First-principles data

Task: estimate the HSE06-D3(BJ)//r²SCAN+rVV10 result for the reaction Sn-O-H* + TiCl4 → Sn-O-TiCl3* + HCl (next cycle's ligand exchange; following O-H* + SnCl4 → O-SnCl3* + HCl and then O-SnCl3* + H2O → O-SnCl2(OH)* + HCl and then O-SnCl2(OH)* + H2O → O-SnCl(OH)2* + HCl and then O-SnCl(OH)2* + H2O → O-Sn(OH)3* + HCl; the grafted Sn is bonded to one O and one OH of the surface) on α-cristobalite SiO2(101) surface with 4.9 single silanol groups/nm² (1.63 nm² surface cell) (remark: not checked against measurements; the starting surface has a lower form).
Answer: E_ads before reaction (negative = bound) -1.12 eV, reaction energy from separated reactants to separated products -0.34 eV, net energy change from isolated reactants to isolated products at the most favorable site examined -0.53 eV, E(adsorbed products before desorption) − E(separated reactants) -0.77 eV and gaseous product desorption energy 0.42 eV